crystal & space group & system & functional & remark & A$_{iso}$(⁶⁹Ga) [MHz] & axial hyperfine coupling constant b of ⁶⁹Ga (with A∥ = a + 2b) [MHz] \\
\hline
wurtzite GaN & P6$_{3}$mc, No. 186 & Ca$_{Ga}$–Sc$_{Ga}$, charge +1, spin 1, about Cs symmetry, nucleus: Ga with 4 N at 1.92 to 1.96 Å, 1.96 Å from the atom with the most spin, mean of 2 alike & DD-PBE0 on HSE06 geometries & the isotropic part lacks core polarization & -47.2 & 1.10 \\